Computed values

| Compound | Symmetry | System | Method | Result |
|---|---|---|---|---|
| Ge3ZrPtS7 | I4mm | - | MACE-MPA-0 (machine-learned potential) | lowest zone-centre optic mode frequency (negative when imaginary) -147.1 cm-1 |
| CuAg2Co | R3m | -3% uniaxial strain along [0001], other dimensions held | PBE | net magnetic moment μ 0.41 μB per atom |